DFT results

compound, symmetry, system, method, remark, result
cubic Au3Y3Sb4, I-43d, CB electrons, HSE06 + spin-orbit coupling, -, Seebeck coefficient S at T = 600 K and doping concentration 1e+18 cm⁻³ -535 μV K⁻¹; Seebeck coefficient S at T = 600 K and doping concentration 1e+19 cm⁻³ -342 μV K⁻¹; Seebeck coefficient S at T = 600 K and doping concentration 1e+20 cm⁻³ -181 μV K⁻¹; Seebeck coefficient S at T = 600 K and doping concentration 1e+21 cm⁻³ -57 μV K⁻¹
monoclinic Sc2Te3, P21/m, CB electrons, r2SCAN + spin-orbit coupling, "The undoped crystal's own electrons and holes change the coefficient by 10 μV/K or more up to 10¹⁸ per cm³ at 300 K, up to 10¹⁹ at 600 K and up to 10²⁰ at 900 K, and the second set's often at heavier doping and lower temperature too. Those values, of which some even have their sign reversed, hang on the gap, and on giving electrons and holes the same relaxation time. r2SCAN usually makes a gap too narrow. HSE06 gives these bands a gap of 0.56 eV", peak τ-scaled power factor σS²/τ at 300 K 19 ×10¹⁰ W/(m K² s); peak τ-scaled power factor σS²/τ at 600 K 40 ×10¹⁰ W/(m K² s); peak τ-scaled power factor σS²/τ at 900 K 51 ×10¹⁰ W/(m K² s)